Computed values

## the asymmetric 27.8° grain boundary (2 -8 7)/(-10 4 1) (Σ13) in fluorite AuAl2
RPBE results
remark: not checked against measurements; may depend on the cell's size
interfacial energy of the grain boundary: 0.78 J/m2

## the Σ13 (31-40)[0001] symmetric tilt grain boundary in hcp Ti
r2SCAN meta-GGA results
remark: this method missed its lab check; a lower structure may exist
interfacial energy of the grain boundary: 0.522 J/m2
excess volume per unit interface area: 0.05 angstrom

## Σ99 [11̄0](771) symmetrical tilt boundary of an FCC Al bicrystal
RPBE results
remark: the same calculation in r2SCAN missed its lab check
specific grain boundary energy: 0.341 J/m2

## asymmetric 51.7° grain boundary (6 -8 5)/(2 0 -1) (Σ25) in fluorite CoSi2
RPBE results
remark: not checked against measurements; may depend on the cell's size
interfacial energy of the grain boundary: 1.05 J/m2

## fcc Cu Σ59(553)/[11̄0] symmetric tilt boundary
DFT (PBEsol) results
remark: the same calculation in r2SCAN missed its lab check
specific grain boundary energy: 0.919 J/m2

## symmetric Σ57 (558) tilt boundary about [11̄0] in bcc-Mo
RPBE results
remark: the same calculation in r2SCAN missed its lab check
specific grain boundary energy: 1.562 J/m2

## Σ77 (645)[11-2] symmetric tilt grain boundary in fcc Rh
r2SCAN meta-GGA results
remark: this method missed its lab check
interfacial energy of the grain boundary: 1.274 J/m2
excess volume per unit interface area: 0.22 angstrom

## Σ19 (331)[1-10] symmetric tilt grain boundary in diamond-cubic C
HSE06 hybrid DFT results
remark: not checked against measurements
specific grain boundary energy: 1.863 J/m2

## Σ9 (552)/(-1-12)[1-10] asymmetric tilt grain boundary in CsCl-type IrAl
RPBE results
remark: not checked against measurements
specific grain boundary energy: 1.391 J/m2

## the Σ67 (337)[1-10] symmetric tilt grain boundary in fluorite NiSi2
r2SCAN meta-GGA results
remark: not checked against measurements; a lower structure may exist; may depend on the cell's size
interfacial energy of the grain boundary: 0.774 J/m2
excess volume per unit interface area: 0.17 angstrom

## the asymmetric 48.9° grain boundary (1 -4 0)/(-10 -2 7) (Σ51) in CsCl-type RuAl
DFT (PBEsol) results
remark: not checked against measurements
interfacial energy of the grain boundary: 1.81 J/m2

## the Σ9 (771)/(-5-57)[1-10] asymmetric tilt grain boundary in diamond-cubic Si
DFT (PBEsol) results
remark: not checked against measurements; a lower structure may exist; may depend on the cell's size
specific grain boundary energy: 0.439 J/m2

## asymmetric 91° (9 1̄ 2)/(0 1 5̄) interface in a bicrystal of C11b WSi₂
RPBE results
remark: not checked against measurements; a lower structure may exist
interfacial energy of the grain boundary: 2.02 J/m2

## [11̄00] symmetric tilt grain boundary with (224̄1) boundary plane in hcp Ru
RPBE results
remark: the same calculation in r2SCAN missed its lab check
specific grain boundary energy: 1.719 J/m2

## Σ3 (112)[1-10] symmetric tilt grain boundary in fcc Ag
r2SCAN meta-GGA results
remark: this method missed its lab check; a lower structure may exist
interfacial energy of the grain boundary: 0.365 J/m2
excess volume per unit interface area: 0.14 angstrom

## (11-24)[1-100] symmetric tilt grain boundary in AlB2-type TiB2
r2SCAN meta-GGA results
remark: not checked against measurements; a lower structure may exist
interfacial energy of the grain boundary: 3.534 J/m2
excess volume per unit interface area: 0.43 angstrom

## Σ11 (113)[1-10] symmetric tilt grain boundary in L12 Al3Sc
r2SCAN meta-GGA results
remark: not checked against measurements
interfacial energy of the grain boundary: 0.538 J/m2
excess volume per unit interface area: 0.29 angstrom

## the Σ5 (001) twist grain boundary in rock-salt TiC
r2SCAN meta-GGA results
remark: not checked against measurements
interfacial energy of the grain boundary: 1.998 J/m2
excess volume per unit interface area: -0.02 angstrom

## [11̄0] symmetric tilt boundary Σ11(332) in FCC Au
r2SCAN meta-GGA results
remark: this method missed its lab check
interfacial energy of the grain boundary: 0.331 J/m2
excess volume per unit interface area: 0.30 angstrom

## Σ13 (431)[1̄11] STGB in CsCl-type RhAl
RPBE results
remark: not checked against measurements
specific grain boundary energy: 1.285 J/m2

## the (10-14)[1-210] symmetric tilt grain boundary in hcp Os
RPBE results
remark: the same calculation in r2SCAN missed its lab check
specific grain boundary energy: 2.050 J/m2

## Σ13 (31-40) twin boundary in WC-type MoP
r2SCAN meta-GGA results
remark: not checked against measurements
interfacial energy of the grain boundary: 1.245 J/m2
excess volume per unit interface area: 0.14 angstrom

## asymmetric 51.7° grain boundary (6 -8 5)/(2 0 -1) (Σ25) in CsCl-type NiAl
RPBE results
remark: not checked against measurements; may depend on the cell's size
interfacial energy of the grain boundary: 1 J/m2

## (433) twin grain boundary in C11b MoSi₂
RPBE results
remark: not checked against measurements
specific grain boundary energy: 1.608 J/m2

## the asymmetric 78° grain boundary (5 1 3)/(-5 2 1) in MnP-type NiSi
r2SCAN meta-GGA results
remark: not checked against measurements
interfacial energy of the grain boundary: 0.98 J/m2

## (332)[1-10] symmetric tilt grain boundary in θ-CuAl2
r2SCAN meta-GGA results
remark: not checked against measurements; may include another fault beside the boundary
interfacial energy of the grain boundary: 0.221 J/m2
excess volume per unit interface area: 0.11 angstrom

## the Σ3 (77-2)/(1 1 10)[1-10] asymmetric tilt grain boundary in bcc Ta
r2SCAN meta-GGA results
remark: this method missed its lab check
interfacial energy of the grain boundary: 1.065 J/m2
excess volume per unit interface area: 0.12 angstrom

## Σ59 (7-13)[11-2] symmetric tilt grain boundary in rock-salt MgO
r2SCAN meta-GGA results
remark: not checked against measurements
specific grain boundary energy: 2.282 J/m2
interfacial excess volume per unit area: 1.21 angstrom

## Σ33 (441)[1-10] symmetric tilt grain boundary in fcc Ir
r2SCAN meta-GGA results
remark: this method missed its lab check; may include another fault beside the boundary
interfacial energy of the grain boundary: 1.689 J/m2
excess volume per unit interface area: 0.33 angstrom

## Σ49 (853)[-111] symmetric tilt grain boundary in bcc W
RPBE results
remark: the same calculation in r2SCAN missed its lab check
specific grain boundary energy: 2.208 J/m2

## the asymmetric 67° grain boundary (-1 3 -1)/(-2 0 1) in C54 TiSi2, with a the shortest axis and c the longest
RPBE results
remark: not checked against measurements
interfacial energy of the grain boundary: 1.14 J/m2

## asymmetric 61.9° grain boundary (1 -5 5)/(-7 -1 1) (Σ17) in fluorite PtAl2
RPBE results
remark: not checked against measurements; may depend on the cell's size
interfacial energy of the grain boundary: 0.69 J/m2